Calculated properties

compound	case	functional	remark	min E_seg vs. substitutional solute in bulk Ir (E_seg < 0: segregation favored) [eV]
Ru at the Σ9 symmetric tilt grain boundary with [1-10] tilt axis and (114) habit plane in fcc Ir	one solute atom per 1.25 nm²	DFT (PBEsol)	the same calculation in r2SCAN missed its lab check	0.00